isolated neutral I–Pt diatomic system, lowest potential curve found, separated-atom asymptote set to zero / scalar-relativistic CCSD(T) (remark: not checked against measurements; lacks spin-orbit coupling, which matters here) / two-body interaction energy at 2 Å separation -0.112 eV / two-body interaction energy at 2.2 Å separation -2.282 eV